With DFT-PBE, we obtain for Zn2CdO3 in Cm, no. 8 (under uniaxial strain of +0.75% in the [100] direction) an elastic strain energy of 0.159 meV/atom and a uniaxial stress σ (positive in tension) of 0.696 GPa. Calculations on Nb5TaAs2P4 in Imm2, no. 44 (under uniaxial strain of +1% in the [001] direction, other dimensions fixed) with SevenNet-0 (machine-learned potential) yield an elastic strain energy of 1.191 meV/atom and a uniaxial stress σ (positive in tension) of 2.232 GPa.